(10-10)-oriented MgZn2-type Tc2Sc surface, t_film = 9.0 Å / LDA (remark: doubtful: it includes the strain energy of another functional's geometry) / γ_surf 2.6 J/m^2
LaRuSn in C2/m, neutral La vacancy, 36-atom cell / rev-vdW-DF2 / near-Fermi-level density of states (DOS, window half-width ≈ 0.4 eV) 0.656 states/eV per atom
Nb2Ru in P-3m1, (11-20) surface, 4.5 Å film / vdW-DF2 / near-Fermi-level density of states (DOS, window half-width ≈ 0.2 eV) 1.107 states/eV per atom
Bi2Te3-type In2Te3 in R-3m, Ca substituting for In, 1 in 14 / PET-OMat-S (machine-learned potential) (remark: doubtful: it includes the strain energy of another functional's geometry) / ΔE_sub -2.2 eV
Rh6B2Sn3Bi2 in P-62m, No. 189, Ag_Rh center, 1-in-12 replacement / HSE06 (remark: doubtful: it includes the strain energy of another functional's geometry) / ΔE_sub 2.2 eV
Ti2Ru3Ni2Al3 in C2/m, (110) surface, 8.0 Å film / r2SCAN+rVV10 / near-Fermi-level density of states (DOS, window half-width ≈ 0.2 eV) 0.500 states/eV per atom
Al3Ni2Ce in P6/mmm, No. 191, K_Ce center, 1-in-6 replacement / r2SCAN+rVV10+SOC (remark: doubtful: it includes the strain energy of another functional's geometry) / ΔE_sub 3.8 eV
Ni2ZrGe3 in I4/mmm, No. 139 / rVV10 / near-Fermi-level density of states (DOS, window half-width ≈ 0.4 eV) 0.414 states/eV per atom
Si8Ge5Sn3 in Cm, No. 8, P_Si center (site 7 of 8), 1-in-16 replacement / PBEsol (remark: doubtful: it relaxed to a cell whose proportions differ from the given one's by over 8%) / near-Fermi-level density of states (DOS, window half-width ≈ 0.4 eV) 0.203 states/eV per atom
Pd2AuZn3 in P4/mmm, neutral Zn-on-Pd antisite, 24-atom cell, from the pure elements / HSE06 (remark: doubtful: it includes the strain energy of another functional's geometry) / energy of formation 1.5 eV
NbCrN in P4/nmm / MS2 / near-Fermi-level density of states (DOS, window half-width ≈ 0.4 eV) 0.373 states/eV per atom
Y3Pd4Ga4 in C2/m / BEEF-vdW / near-Fermi-level density of states (DOS, window half-width ≈ 0.4 eV) 0.563 states/eV per atom
Fe4Co in Fmmm, (010) surface, 7.9 Å film / BEEF-vdW / work function Φ 4.9 eV
TaMoS2Se2 in Pmc21, sheet, 4 layers / HSE06+D3(BJ) / calculated VBM–CBM gap 0.0 eV
Au4Cu2Zn3 in C2/m, (010) surface, 7.6 Å film / vdW-DF3-opt1 / work function Φ 4.8 eV
Al2Ni3Ca in P6/mmm, No. 191, V_Ni^0 center, 36-site supercell / LDA / near-Fermi-level density of states (DOS, window half-width ≈ 0.4 eV) 0.473 states/eV per atom